Task: estimate the SevenNet-l3i5 (machine-learned potential) result for a neutral missing Ni atom (VNi) in MgNiSi in I4/mmm (30-atom supercell, elemental reference states).
Answer: energy of formation 1.55 eV

Task: estimate the MACE-MPA-0 (machine-learned potential) result for a neutral O interstitial in Ti5Ge3N in P63/mcm (36-atom cell, from the pure elements).
Answer: energy of formation -1.58 eV

Task: estimate the DFT (r2SCAN) result for a neutral missing Na atom (VNa) (site 1 of 2) in Na2ScCrSe4 in P2/m (32-atom supercell, elemental reference states).
Answer: energy of formation 2.67 eV

Task: estimate the DFT (PBEsol) result for neutral Zr on the Ir site (ZrIr) (14-fold site) in ZrIr in P2_1/m (32-atom supercell, Ir-rich conditions).
Answer: energy of formation 4.03 eV

Task: estimate the MACE-MPA-0 (machine-learned potential) result for a neutral missing Hg atom (VHg) (site 1 of 2) in Cd2HgSeTe2 in P3m1 (36-atom supercell, elemental reference states).
Answer: energy of formation 0.99 eV

Task: estimate the DFT (LDA) result for a neutral missing In atom (VIn) (site 4 of 4) in In4Ga3As6Sb in R3m (42-atom supercell, elemental reference states) (remark: doubtful: it includes the strain energy of another functional's geometry).
Answer: energy of formation 3.28 eV

Task: estimate the PET-OMat-S (machine-learned potential) result for a neutral Sr interstitial (Sr_i) in SrPd3Au2 in P6/mmm (36-atom supercell, elemental reference states).
Answer: energy of formation 0.18 eV

Q: What does SevenNet-0 (machine-learned potential) give for a neutral missing Zr atom (VZr) (8-fold site) in Zr3TiO8 in I-42m (24-atom supercell, elemental reference states)?
A: The energy of formation is 15.60 eV.

Q: What does DFT (PBEsol) give for a neutral P vacancy (site 2 of 2) in In4P3Sb in Pmm2 (32-atom cell, from the pure elements)?
A: The energy of formation is 2.31 eV.

Task: estimate the MACE-MPA-0 (machine-learned potential) result for a neutral Sc vacancy (next to 2 As, 1 Se and 3 Te) in Sc6As2Te3Se in C2/m (36-atom cell, from the pure elements).
Answer: energy of formation 1.47 eV

Q: What does DFT (PBEsol) give for neutral Ga on the In site (GaIn) (site 2 of 2) in In3GaAl4N8 in P-4 (32-atom supercell, elemental reference states)?
A: The energy of formation is -1.06 eV.

Q: What does TM give for a neutral missing Si atom (VSi) in HfTa2Si2 in P4/mbm (40-atom supercell, elemental reference states) (remark: doubtful: it includes the strain energy of another functional's geometry)?
A: The energy of formation is 3.10 eV.

Task: estimate the DFT (r2SCAN) result for a neutral missing Ti atom (VTi) in CsTiTe2 in C2/c (32-atom supercell, elemental reference states).
Answer: energy of formation 2.58 eV

Q: What does DFT (r2SCAN) give for neutral F at an interstitial site (F_i) in HgZn3Te4 in Pmm2 (32-atom supercell, elemental reference states)?
A: The energy of formation is -1.98 eV.

Task: estimate the rMS-RPBEl result for neutral Al on the As site (AlAs) (site 2 of 4) in In4Al3As4Sb3 in Cm (42-atom supercell, elemental reference states) (remark: doubtful: it includes the strain energy of another functional's geometry).
Answer: energy of formation 2.21 eV

Q: What does SevenNet-l3i5 (machine-learned potential) give for neutral Al on the Mn site (AlMn) in Mn2AgAl3 in P4/mmm (24-atom supercell, elemental reference states)?
A: The energy of formation is 0.32 eV.

Task: estimate the BEEF-vdW result for a neutral missing Mg atom (VMg) in MgHgS2 in Pmc2_1 (32-atom supercell, elemental reference states) (remark: doubtful: it includes the strain energy of another functional's geometry).
Answer: energy of formation 5.50 eV

Task: estimate the DFT (r2SCAN) result for a neutral missing Ge atom (VGe) (site 1 of 4) in ScMn6GaGe5 in P-6m2 (39-atom supercell, elemental reference states).
Answer: energy of formation 2.69 eV

Q: What does r²SCAN+D4 give for a neutral O vacancy (site 2 of 2) in CuP2O4H4 in P21/c (44-atom cell, from the pure elements) (remark: doubtful: it includes the strain energy of another functional's geometry)?
A: The energy of formation is 3.71 eV.

Task: estimate the r²SCAN+SOC result for a neutral missing Ba atom (VBa) (9-fold site) in Ba5Al5P in P-6m2 (44-atom supercell, elemental reference states).
Answer: energy of formation 0.60 eV

Task: estimate the DFT (r2SCAN) result for a neutral Be-on-W antisite in Be12W in I4/mmm (52-atom cell, W-rich).
Answer: energy of formation 2.70 eV

Task: estimate the hybrid DFT (HSE06) result for a neutral missing Sr atom (Va_Sr) in SrAgVO4 in P2_1/m (28-atom supercell, elemental reference states) (remark: doubtful: it includes the strain energy of another functional's geometry).
Answer: energy of formation 8.90 eV

Task: estimate the rev-vdW-DF2 result for a neutral O interstitial (O_i) in O2I in P2_1/c (24-atom supercell, O-rich conditions) (remark: doubtful: it includes the strain energy of another functional's geometry).
Answer: energy of formation 0.24 eV

Q: What does DFT (PBEsol) give for neutral B at an interstitial site (B_i) in Co6NiSi7 in C2/m (28-atom supercell, elemental reference states) (remark: doubtful: the cells may differ in a second way, such as a distortion that only some of them made, so their differences needn't come from the stated change)?
A: The energy of formation is 1.63 eV.

Task: estimate the DFT (r2SCAN) result for neutral Se on the Te site (SeTe) (site 2 of 3) in Zn6S2SeTe3 in Cm (36-atom supercell, elemental reference states).
Answer: energy of formation -0.61 eV

Q: What does hybrid DFT (HSE06) give for neutral Ag on the Ca site (AgCa) in CaAgCu4 in F-43m (24-atom supercell, elemental reference states) (remark: doubtful: it includes the strain energy of another functional's geometry)?
A: The energy of formation is 0.79 eV.

Task: estimate the r²SCAN+rVV10 result for a neutral Se vacancy (site 1 of 2) in YScCu2O2Se2 in P4mm (32-atom cell, from the pure elements).
Answer: energy of formation 2.45 eV

Task: estimate the HSE06+D3(BJ) result for neutral Cu at an interstitial site (Cu_i) in Hf4TaSe10 in C2/m (30-atom supercell, elemental reference states) (remark: doubtful: it includes the strain energy of another functional's geometry).
Answer: energy of formation -0.03 eV

Q: What does TM give for a neutral Ta vacancy in TaSnS2Se2 in P-3m1 (24-atom cell, from the pure elements) (remark: doubtful: it includes the strain energy of another functional's geometry)?
A: The energy of formation is 3.36 eV.

Task: estimate the r²SCAN+SOC result for a neutral missing Y atom (VY) (next to 4 Cu and 4 Pd) in Y3PdCu2 in P4/mmm (24-atom supercell, elemental reference states) (remark: doubtful: it includes the strain energy of another functional's geometry).
Answer: energy of formation 2.20 eV

Task: estimate the DFT (LDA) result for a neutral missing Pt atom (VPt) in Zr2PtPdAl2 in P-6m2 (36-atom supercell, elemental reference states) (remark: doubtful: it includes the strain energy of another functional's geometry).
Answer: energy of formation 3.38 eV

Q: What does hybrid DFT (HSE06) give for neutral Ga on the Sb site (GaSb) (site 4 of 7) in In3Ga2Al2Sb7 in Cm (42-atom supercell, elemental reference states) (remark: doubtful: it includes the strain energy of another functional's geometry)?
A: The energy of formation is 2.36 eV.